Computed values

Formula  Space group  Case  Functional  Remark  Engineering shear strain at peak shear stress [%]
AlTi₂C  No. 194  MAX phase, relaxed shear along [1-100] on (0001)  PBEsol  not checked against measurements  11.1
cobalt metal  No. 194  under (11-22)[11-2-3] shear, all other stress components relaxed  RPBE  not checked against measurements; the functionals may not fail in the same way  9.4
carborundum  No. 186  6H, (0001)[1-100] shear, all other stress components relaxed  r²SCAN  not checked against measurements; the crystal gives way abruptly  26.7
platinum monosilicide  No. 62  MnP prototype, b < a < c setting, pure shear stress on (010) along [100], other strains free to relax  r²SCAN  not checked against measurements; in r2SCAN the structure is unstable, or nearly so, even before it's strained; another distortion may set in much earlier; the structure may change to another form before the highest stress; earlier instabilities weren't tested; the crystal gives way abruptly  42
cobalt monoaluminide  No. 221  under (110)[001] shear, all other stress components relaxed  PBEsol  not checked against measurements  28
lithium fluoride  No. 225  under (110)[1-10] shear, all other stress components relaxed  r²SCAN  not checked against measurements; in r2SCAN an instability sets in before the peak  28
rhenium  No. 194  under (0001)[2-1-10] shear, all other stress components relaxed  PBEsol  not checked against measurements; in r2SCAN the structure is unstable, or nearly so, even before it's strained; earlier instabilities weren't tested  14
palladium monosilicide  No. 62  MnP prototype, b < a < c setting, pure shear stress on (101) along [010], other strains free to relax  PBEsol  not checked against measurements  15.8
ruthenium metal  No. 194  under (11-22)[-1-123] shear, all other stress components relaxed  RPBE  not checked against measurements; in r2SCAN an instability sets in before the peak  15.1
indium(III) arsenide  No. 216  under (111)[11-2] shear, all other stress components relaxed  PBEsol  not checked against measurements  31.5